When a random alloy of Ni0.75Mn0.25WO4 in P2/c is calculated with r2SCAN+U, the volume is 10.9 Å³ per atom.
We ran DFT-r2SCAN on V$_\text{Se}^{0}$ in Sc$_{2}$SiSe in Cmcm (selenium-rich environment) and found that its formation energy is 4.37 eV.
We ran DFT-HSE06 on the (0001) surface of A-Gd$_{2}$O$_{3}$ (top layer O, then Gd, from the bulk band edges) and found that its electron affinity is 1.37 eV. Experimentally, Gd2O3 (Ia-3) has an electron affinity of 2.5 eV.
We ran DFT-HSE06 on Nb$_\text{Te}$ in tellurite (TeO$_{2}$) (remark: further charges may be stable) and found that its transition level above valence band (+1/-1) is 2.42 eV and its transition level below conduction band (+1/-1) is 0.88 eV.
When the (10-1) surface of AgRhF$_{6}$ in P-1 (top layer F, then 2 F, from the bulk band edges) is calculated with DFT-r2SCAN, the ionization energy is 7.97 eV.
When the (10-11) surface of SrCu$_{2}$Ga in R-3m (top layer half a plane of Ga, then Cu) is calculated with DFT-r2SCAN, the tensile surface stress averaged over directions is 0.2 N/m.
We ran r2SCAN with HSE06 band edges on Ag$_\text{Mg}$ in AgMg$_{2}$GaS$_{4}$ in I-42m and found that its unpaired electrons (charge 0) is 1 and its unpaired electrons (charge -1) is 0.00.
We ran r2SCAN with HSE06 band edges on Cu$_\text{V}$ in ilmenite-type CuVO$_{3}$ in R-3 (at the defect's most favorable μ limit) (remark: further charges may be stable) and found that its formation energy with Fermi level at valence band top (charge -1) is 3.00 eV, its formation energy with Fermi level at valence band top (charge -2) is 3.14 eV, its formation energy with Fermi level at valence band top (charge -3) is 4.13 eV and its formation energy with Fermi level at valence band top (charge -4) is 5.38 eV.